[DFT (PBEsol)] Mn3Pd7 (C2/m) (remark: not the ground state): lowest q = 0 optical phonon frequency ν_opt (minus sign if imaginary) = 72.25 cm⁻¹